La$_3$AlO$_5$ (P4/mmm, No. 123)
functional: r²SCAN
density ρ: 7.00 g/cm^3
E$_{hull}$ (compound itself excluded from the hull): 120 meV per atom
cohesive energy of the solid: 6.60 eV per atom
DOS at E$_F$: 0.36 per eV per atom

Pt$_3$In$_2$Sb (C2/c, No. 15)
functional: r2SCAN+rVV10
density ρ: 12.86 g/cm^3
E$_{hull}$ (compound itself excluded from the hull): 7 meV per atom
cohesive energy of the solid: 4.95 eV per atom
DOS at E$_F$: 0.37 per eV per atom

HgIn (I4$_1$md, No. 109)
functional: r²SCAN
density ρ: 10.04 g/cm^3
E$_{hull}$ (compound itself excluded from the hull): 32 meV per atom
cohesive energy of the solid: 1.42 eV per atom
DOS at E$_F$: 0.41 per eV per atom

BeAl$_2$HfN$_4$ (Pc, No. 7)
functional: r²SCAN
density ρ: 5.74 g/cm^3
E$_{hull}$ (compound itself excluded from the hull): 113 meV per atom
cohesive energy of the solid: 6.07 eV per atom

In3GaS4 (Pm)
functional: r2SCAN+rVV10
density ρ: 4.92 g/cm^3
E$_{hull}$ (compound itself excluded from the hull): 29 meV per atom
cohesive energy of the solid: 3.60 eV per atom

RbPrSe$_4$ (C2, No. 5)
functional: r2SCAN+rVV10
density ρ: 4.86 g/cm^3
E$_{hull}$ (compound itself excluded from the hull): 43 meV per atom

Cu$_4$CdSn (P$\bar{6}$m2, No. 187)
functional: r²SCAN
density ρ: 9.07 g/cm^3
E$_{hull}$ (compound itself excluded from the hull): 120 meV per atom
cohesive energy of the solid: 3.20 eV per atom
DOS at E$_F$: 0.16 per eV per atom

InSbSi$_2$Se$_6$ (P$\bar{3}$1c, No. 163)
functional: r2SCAN+rVV10
density ρ: 4.95 g/cm^3
E$_{hull}$ (compound itself excluded from the hull): 14 meV per atom
cohesive energy of the solid: 3.62 eV per atom

scandium oxide fluoride (P$\bar{6}$m2, No. 187)
functional: r²SCAN
density ρ: 3.09 g/cm^3
E$_{hull}$ (compound itself excluded from the hull): 214 meV per atom
cohesive energy of the solid: 6.44 eV per atom

V$_5$Ga$_2$C$_3$ (R$\bar{3}$m, No. 166)
functional: r²SCAN
density ρ: 6.38 g/cm^3
E$_{hull}$ (compound itself excluded from the hull): -1 meV per atom
cohesive energy of the solid: 5.78 eV per atom
DOS at E$_F$: 0.51 per eV per atom

CdSn12Te10S3 (R3)
functional: r²SCAN
density ρ: 5.96 g/cm^3
E$_{hull}$ (compound itself excluded from the hull): 53 meV per atom
cohesive energy of the solid: 3.05 eV per atom

Sr$_2$CaMn$_6$O$_9$ (Immm, No. 71)
functional: r2SCAN+U
density ρ: 4.95 g/cm^3
E$_{hull}$ (compound itself excluded from the hull): 35 meV per atom

Mg19Zn8N18 (R3m)
functional: r²SCAN
density ρ: 3.74 g/cm^3
E$_{hull}$ (compound itself excluded from the hull): 21 meV per atom
cohesive energy of the solid: 3.58 eV per atom

Cs$_4$Pd (Cmcm, No. 63)
functional: r2SCAN+rVV10
density ρ: 2.73 g/cm^3
E$_{hull}$ (compound itself excluded from the hull): 36 meV per atom
cohesive energy of the solid: 1.48 eV per atom
DOS at E$_F$: 0.66 per eV per atom

Tl$_2$(HF$_2$)F (Immm, No. 71)
functional: rev-vdW-DF2
density ρ: 6.72 g/cm^3
E$_{hull}$ (compound itself excluded from the hull): 15 meV per atom

half-Heusler LiMgP
functional: r²SCAN
density ρ: 1.92 g/cm^3
E$_{hull}$ (compound itself excluded from the hull): -89 meV per atom
cohesive energy of the solid: 3.13 eV per atom

BeB2S4 (I-4)
functional: r²SCAN
density ρ: 2.66 g/cm^3
E$_{hull}$ (compound itself excluded from the hull): 33 meV per atom
cohesive energy of the solid: 4.65 eV per atom

wolframite indium orthotantalate
functional: r²SCAN
density ρ: 8.23 g/cm^3
E$_{hull}$ (compound itself excluded from the hull): -58 meV per atom
cohesive energy of the solid: 6.25 eV per atom

HfSBr (R3m, No. 160)
functional: optB86b-vdW
density ρ: 6.97 g/cm^3
E$_{hull}$ (compound itself excluded from the hull): 158 meV per atom
DOS at E$_F$: 0.78 per eV per atom

DyCu₂Si₂ (I4/mmm)
functional: r²SCAN
density ρ: 7.42 g/cm^3
E$_{hull}$ (compound itself excluded from the hull): -122 meV per atom
DOS at E$_F$: 0.23 per eV per atom

monoclinic lanthanum dititanate
functional: r2SCAN+U
density ρ: 5.75 g/cm^3
E$_{hull}$ (compound itself excluded from the hull): -26 meV per atom
experiment: density 5.78 g/cm³ (monoclinic layered perovskite, theoretical density from unit cell)

LaAl$_3$Sn$_2$O$_8$ (Pn$\bar{3}$m, No. 224)
functional: r²SCAN
density ρ: 4.41 g/cm^3
E$_{hull}$ (compound itself excluded from the hull): 93 meV per atom
cohesive energy of the solid: 5.92 eV per atom

Pt2HfO6 (Pmn21)
functional: r²SCAN
density ρ: 10.81 g/cm^3
E$_{hull}$ (compound itself excluded from the hull): 29 meV per atom
cohesive energy of the solid: 5.52 eV per atom

Fe$_7$Ge$_3$S$_{13}$ (Cc, No. 9)
functional: r²SCAN
density ρ: 3.30 g/cm^3
E$_{hull}$ (compound itself excluded from the hull): 144 meV per atom
cohesive energy of the solid: 3.95 eV per atom

rock-salt zinc monoselenide
functional: r²SCAN
density ρ: 6.38 g/cm^3
E$_{hull}$ (compound itself excluded from the hull): 319 meV per atom
cohesive energy of the solid: 2.53 eV per atom
DOS at E$_F$: 0.23 per eV per atom
experiment: ZnSe (F-43m): cohesive energy 2.58 eV per atom (bulk 3D crystal); ZnSe (cubic, F-43m): density 5.262 g/cm³ (single crystal, 298 K)

PbP$_2$S$_6$ (Fdd2, No. 43)
functional: r2SCAN+rVV10
density ρ: 3.45 g/cm^3
E$_{hull}$ (compound itself excluded from the hull): 61 meV per atom
cohesive energy of the solid: 3.51 eV per atom

Ti$_2$InN MAX phase
functional: r²SCAN
density ρ: 6.52 g/cm^3
E$_{hull}$ (compound itself excluded from the hull): -52 meV per atom
cohesive energy of the solid: 5.35 eV per atom
DOS at E$_F$: 0.56 per eV per atom
experiment: density 6.54 g/cm³ (theoretical density from lattice parameters)

Sc$_2$NiOs$_3$ (R$\bar{3}$m, No. 166)
functional: r²SCAN
density ρ: 12.62 g/cm^3
E$_{hull}$ (compound itself excluded from the hull): -6 meV per atom
cohesive energy of the solid: 6.62 eV per atom
DOS at E$_F$: 0.49 per eV per atom

ordered Mg$_{0.8}$Cd$_{0.2}$Sb$_2$ (I4$_1$, No. 80)
functional: r2SCAN+rVV10
density ρ: 5.13 g/cm^3
E$_{hull}$ (compound itself excluded from the hull): 33 meV per atom
cohesive energy of the solid: 2.63 eV per atom

Sr$_2$RhVO$_6$ (I4/m, No. 87)
functional: r2SCAN+U
density ρ: 6.08 g/cm^3
E$_{hull}$ (compound itself excluded from the hull): 84 meV per atom

MgAgAs (F-43m), no spin
functional: r²SCAN
density ρ: 5.54 g/cm^3
cohesive energy of the solid: 2.87 eV per atom
DOS at E$_F$: 0.002 per eV per atom

LiPd$_3$H$_4$ (Pbam, No. 55)
functional: r²SCAN
density ρ: 7.74 g/cm^3
cohesive energy of the solid: 3.12 eV per atom
DOS at E$_F$: 0.158 per eV per atom